Simulation summary

Task: estimate the CCSD(T)-corrected RPA+rSE//r2SCAN+rVV10 result for HCl on Si(100)(2×1) with a single NH₂ and a single H on each dimer, the NH₂ groups aligned on one side of the row (coverage 0.85 per nm², intact) (remark: not checked against measurements; at best metastable, as a reacted form is lower in r2SCAN+rVV10).
Answer: energy of adsorption, negative when adsorption is favorable -0.22 eV

Task: estimate the scalar-relativistic PBE0 result for an isolated F⁰–Ga⁰ atom pair (lowest electronic state found, relative to the separate atoms) (remark: not checked against measurements).
Answer: interaction energy ΔE_int at 0.45 Å 749.3 eV, interaction energy ΔE_int at 0.5 Å 545.0 eV, interaction energy ΔE_int at 0.6 Å 306.3 eV, interaction energy ΔE_int at 0.7 Å 182.5 eV, interaction energy ΔE_int at 0.8 Å 111.4 eV and interaction energy ΔE_int at 0.9 Å 64.74 eV